DFT results

Q: What does RPBE on r2SCAN+rVV10 geometries give for a short-circuited Ru(0001)/Hf0.5Zr0.5O2(111)/Ru(0001) capacitor with a polar Pca2_1 film (6 cation planes thick, ordered alloy, hcp Ru strained to fit the film, abrupt single-domain model, polarization counted from cubic fluorite, with 1/2 O removed and 1/2 F added for each outermost cation at its top interface, polarized toward the top interface) (remark: not checked against measurements; includes any change in the interface's reconstruction)?
A: The energy change from the stoichiometric interface (relative to O2 and F2 at 0 K, uncorrected) is -0.09 eV per O replaced.

Q: What does PBEsol with a finer k-mesh on r2SCAN+rVV10 geometries give for a shorted capacitor of polar (Pca21) Hf0.5Zr0.5O2 (001) between Mo(110) electrodes (8 cation planes thick, ordered alloy, bcc Mo strained to fit the film, abrupt single-domain model, polarization counted from cubic fluorite, with 1/2 O removed and 1/2 N added for each outermost cation at its top interface, polarized away from the top interface) (remark: not checked against measurements; includes any change in the interface's reconstruction)?
A: The energy change from the stoichiometric interface (relative to O2 and N2 at 0 K, uncorrected) is 2.05 eV per O replaced.